Computed values

formula	functional	result
P migration along O-Si⁴⁺-O at the Si(110)/SiO2 interface under -6.0% strain (model C, around site 4, Si-O-Si angles 129° and 130°)	HSE06 hybrid DFT	defect formation energy relative to the atom in c-Si 4.18 eV; E_final − E_initial for the jump -0.425 eV
germanium migrating across the O–Si(IV)–O unit around site 126 (162° and 131° Si–O–Si bridges) in SiO2 glass with a single oxygen vacancy and an applied strain of +4.0%	PET-MAD (a learned potential)	defect formation energy relative to the atom in c-Si 3.13 eV; E_final − E_initial for the jump -1.43 eV
Si hopping along Si⁰-Si²⁺-O at a Si(110)/SiO2 interface, model C (entry 49: Si-Si 2.38 Å, Si-O-Si 141°) at -5.0% strain	PET-MAD (a learned potential)	defect formation energy relative to the atom in c-Si 4.45 eV; migration barrier height ΔE_m 0.167 eV